Calculated properties

r²SCAN with semicore states run on amorphous In-Ga-Zn-O (In:Ga:Zn = 5:1:3), O atom (bonded to 1 In and 3 Zn at 1.90 to 2.11 Å), quenched sample no. 3, free of defects (remark: such values missed their lab check; a learned potential made the glass; the sign means little, as η is near 1) finished: ¹⁷O quadrupole coupling constant (C_Q) = -1.88 MHz
r²SCAN+rVV10 run on h-BN monolayer, free-standing, with a 21.8° tilt grain boundary of 5- and 7-membered rings with like-atom B-B bonds, and one Ni atom, adsorption minimum, atom coming from beneath the sheet finished: Bader effective charge of Ni, positive for electron loss = 0.35 e, μ_Ni (Hirshfeld) = 0.00 μB, total spin magnetic moment = 0 μB, minimum Ni–B separation = 2.09 Å, minimum Ni–N separation = 2.10 Å
LAK on r²SCAN geometries run on amorphous InGaZnO4 (cooled at 3 K/ps), Ga atom (bonded to 4 O; 3.73 Å from the defect) at an O vacancy (charge +2; the missing O was bonded to 1 In, 1 Ga and 2 Zn; nearest metals Zn at 2.1 Å, In at 2.2 Å, Zn at 2.3 Å, Ga at 2.6 Å and Ga at 3.6 Å) (remark: such values missed their lab check; a learned potential made the glass; includes a lasting rearrangement of the glass) finished: nuclear quadrupole coupling constant C_Q of ⁷¹Ga = 19.1 MHz
HISS run on m-HfO2, scandium replacing hafnium neighboring hydrogen at an interstitial site, total magnetization (μB): 1 for q = -1, 0 for q = -2 (remark: one charge is never the lowest (negative U); the pair isn't bound at some charges) finished: total mass-weighted distortion ΔQ (-1/-2) = 4.48 amu^½ Å, largest atomic displacement between the -1 and -2 charge states = 0.96 Å
ωB97M-V/SMD//B3LYP-D4 run on the aqueous cleavage of the Ge-Si bond of GeHF2-SiH3 (a cluster model of SiGe) by HF, 3 further explicit waters, etchant at 1 mol/L, an alternative to the lowest path found, associative path (remark: this method missed its lab check; ωB97M-V's barriers for Ge and SiGe are far above those from measured etch rates) finished: ΔG‡(25 °C, largest rise from reactants or any earlier minimum) = 189.5 kJ/mol
DFT-LDA run on rutile TiO2 with 2 Al for Ti and 1 O vacancy in 16 formula units, lowest arrangement found, (110) film clamped to the lattice of IrO2, space group Cm, the ideal rutile cell's axes a ≤ b (remark: not checked against measurements; the rutile cell can't hold a distortion that may lower it; for one orientation of the dopants; undoped rutile TiO2 comes out much too soft; includes local shifts around the defects) finished: average polar displacement of Ti along a = 0.044 Å, mean Ti polar displacement ⟨ub⟩ = 0.044 Å, c component of the average Ti polar displacement = 0.150 Å
rev-vdW-DF2 run on conversion of surface-bound TiCpCl3 and AlH3 to surface-bound TiCpCl2 and AlH3Cl on the aluminum-terminated (110) face of γ-phase TiAl (remark: this method puts whole depositions too far uphill; a bond is so stretched that an adsorbate may be little more than its pieces) finished: reaction energy relative to isolated adsorbed species, without coadsorbate interactions = -1.45 eV
scalar-relativistic MP2 run on isolated neutral Co–Ni diatomic system, head-on impact, CM-frame energies, lowest electronic state obtained (remark: not checked against measurements; far from CCSD(T), as second order isn't enough) finished: distance of closest approach at 30 eV = 1.144 Å
ωB97M-V//ωB97X-D3(BJ) run on gas-phase dissociative ionization e⁻ + InCl3(PMe3) → InCl3⁺ + PMe3 + 2 e⁻ (remark: not checked against measurements) finished: minimum energy thermochemically required for the reaction at 0 K = 12.49 eV
r2SCAN meta-GGA run on hexagonal Ru (space group P63/mmc), under uniaxial strain perpendicular to (0001), in-plane lattice parameters fixed finished: deformation energy ΔE at 1.2% strain in tension = 3.9 meV per atom, deformation energy ΔE at 3% strain in tension = 23.6 meV per atom, deformation energy ΔE at 6% strain in tension = 87.9 meV per atom
HSE06 on r²SCAN geometries run on amorphous In-Ga-Zn oxide (In:Ga:Zn = 1:2:1), Ga atom (bonded to 5 O; to 4 O without the defect; 4.00 Å from the defect) at an O vacancy holding one H (charge -1; as H on metal; the missing O was bonded to 2 In and 1 Ga; nearest metals Ga at 1.6 Å, In at 1.9 Å, In at 2.3 Å, In at 3.2 Å and Zn at 3.3 Å) (remark: such values missed their lab check; a learned potential made the glass; metals trap two of the electrons, and in HSE06 such forms are almost never as stable as charge +1) finished: nuclear quadrupole coupling constant C_Q of ⁷¹Ga = -10.4 MHz
RPBE on rescaled rev-vdW-DF2 geometries run on Hf in place of one Si atom in the top plane of the Ni/Si-terminated NiSi(111) surface, axes b < a < c (remark: the same calculation in rev-vdW-DF2 missed its lab check on pure metals) finished: reaction energy ΔE for host + Hf(s) → Hf-substituted host + Si(s) = 0.06 eV, impurity segregation energy, E(this site) − E(same site type 4.9 Å deep) = -0.43 eV
scalar-relativistic r²SCAN run on isolated neutral K–Te diatomic system, sign convention: + for a positive Te end, state: lowest found finished: dipole moment at a separation of 0.25 Å = 1.50 D, dipole moment at a separation of 0.3 Å = 0.81 D, dipole moment at a separation of 0.35 Å = 1.81 D, dipole moment at a separation of 0.4 Å = -3.70 D, dipole moment at a separation of 0.45 Å = -4.01 D, dipole moment at a separation of 0.5 Å = -4.69 D
B2GP-PLYP-D3(BJ)//ωB97X-D3(BJ) run on gas-phase dissociative electron attachment e⁻ + SiH3(OtBu) → SiH3 + OtBu⁻ (remark: not checked against measurements) finished: minimum energy thermochemically required for the reaction at 0 K = 2.94 eV
transition-state theory with Eckart tunneling on CCSD(T)//ωB97X-D3(BJ) run on bimolecular gas-phase exchange SiH(CH3)3 + AlCl3 → SiHCl(CH3)2 + Al(CH3)Cl2 (remark: not checked against measurements) finished: log₁₀ of the rate coefficient in cm³ molecule⁻¹ s⁻¹ at 100 °C in the high-pressure limit = -31.8, log₁₀ of the rate coefficient in cm³ molecule⁻¹ s⁻¹ at 200 °C in the high-pressure limit = -28.2, log₁₀ of the rate coefficient in cm³ molecule⁻¹ s⁻¹ at 300 °C in the high-pressure limit = -25.8, log₁₀ of the rate coefficient in cm³ molecule⁻¹ s⁻¹ at 400 °C in the high-pressure limit = -24.1
r²SCAN ΔSCF on r²SCAN+rVV10 geometries run on surface-hydroxylated (0001) α-Al2O3 (areal density of bridging OH = 15.3 nm⁻²), C atom (bonded to H, O and 2 C; C-O 1.41 Å, C-C 1.52 Å) of intact adsorbed Ti(OiPr)4, θ = 0.73 nm⁻² (remark: not checked against measurements) finished: core-level C 1s binding-energy shift (relative to C bonded to H, O and 2 C in gaseous Ti(OiPr)4) = -0.15 eV, initial-state part of the C 1s shift (relative to C bonded to H, O and 2 C in gaseous Ti(OiPr)4) = 0.54 eV, final-state (screening) part of the C 1s shift (relative to C bonded to H, O and 2 C in gaseous Ti(OiPr)4) = -0.69 eV
r²SCAN+rVV10 run on model native oxide of Cu: Cu2O(100), bridging OH coverage 5.6 per nm², reaction pyridine → C5H4N* + H* (by C-H scission), lateral cell area: 1.43 nm² finished: dTS(H–O) of the bond formed in the reaction = 1.29 Å, dTS(C–Cu) of the bond formed in the reaction = 1.95 Å, C–H separation at the saddle point for the bond that breaks = 1.36 Å, lower bound on the saddle-point imaginary frequency = 946 cm-1, ZPE contribution to the energy of the transition state measured from the separated reactants = -0.16 eV
r²SCAN+rVV10 run on one In atom on free-standing monolayer h-BN with a 21.8° tilt boundary of pentagons and heptagons, with N-N bonds (remark: this method missed its lab check) finished: binding energy at the most stable site, relative to the free atom (positive = bound) = 0.69 eV, saddle-point energy for passing through, measured from the free-atom limit = 3.39 eV, energy of the In atom at its global minimum site, bulk In as reference = 1.95 eV, E_f of the penetration transition state (μ_In = bulk In) = 6.04 eV, energy at the most stable site relative to an adatom on the pristine sheet = -0.37 eV, energy at the top of the pass-through path measured from the adatom state on the pristine monolayer = 3.71 eV
r2SCAN meta-GGA run on diamond-cubic Ge (space group Fd-3m), interstitial Ge, in its lowest form at each charge finished: relaxation volume (charge state +2, electron reservoir at the VBM) = 25.4 Å^3, relaxation volume for q = +2, EF at the CBM = 40.3 Å^3, change in formation energy per unit tensile biaxial strain in the (001) plane for charge state +2 with the Fermi level at the valence band maximum = -148 meV/%, formation energy strain slope, uniaxial tension ∥ [110], q = +2, EF − E_VBM = 0 = -73 meV/%
transition-state theory on HSE06-D3(BJ)//r²SCAN+rVV10 run on Si(100)-(2×1), with one H on each dimer atom, reaction Mo(PhEt)2 → Mo(PhEt)* + PhEt (with further changes of bonds; Mo(PhEt)2 = bis(ethylbenzene)molybdenum), 1.18 nm² cell, gas at 10 Pa (remark: r2SCAN+rVV10 missed its lab check on sticking probabilities; a lower path may exist; a structure isn't fully relaxed; an electron probably moves on adsorption; crowded by its periodic images; from a constrained structure, not a true saddle; other bonds change too; with estimated vibrations) finished: lg(r_net / s⁻¹) per site, competing pathways excluded, T = 150 °C = -18.1, lg(r_net / s⁻¹) per site, competing pathways excluded, T = 250 °C = -15.0, lg(r_net / s⁻¹) per site, competing pathways excluded, T = 350 °C = -12.8, lg(r_net / s⁻¹) per site, competing pathways excluded, T = 450 °C = -11.2
DD-PBE0 run on a-Ga-Zn-O (Ga:Zn = 5:1) containing an H_i defect, S2 (174-atom structural model) (remark: a learned potential made the glass; not checked against measurements) finished: Ec − E(+1/-1) between the ground-state sites of the two charge states (q = -1: hydride only) = 0.40 eV, trap depth below EC of the (+1/-1) level, with the energetically preferred site taken for each charge = 0.57 eV
PBEsol on HSE06 geometries run on 4H-SiC (space group P63mc), interstitial N next to interstitial O, 4H polytype, charge 0, spin 1/2, about Cs symmetry, nucleus: Si with 1 N at 1.72 Å and 3 C at 1.84 to 1.88 Å, 1.72 Å from the atom with the most spin (remark: this charge is never the stable one) finished: atomic spin population (Voronoi partitioning) = 0.003 electrons
PW6B95-D3(BJ)//ωB97X-D3(BJ) run on the gas-phase reaction Si(CH3)3(NHSi(CH3)3) + SiH(OSiH3)3 → Si(CH3)3(Si(OSiH3)3) + Si(CH3)3(NH2), second reactant: a molecular model of a hydride; surface modeled: silica (remark: not checked against measurements) finished: enthalpic barrier at 298 K from infinitely separated reactants along the singlet reaction path = 209.7 kJ/mol
transition-state theory on ωB97M-V run on gas-phase reaction AsH2(NEtMe) → AsH3 + MeN=CHMe (remark: not checked against measurements) finished: log10[k∞(200 °C)/s⁻¹] = -17.1, log10[k∞(300 °C)/s⁻¹] = -11.7, log10[k∞(400 °C)/s⁻¹] = -8.0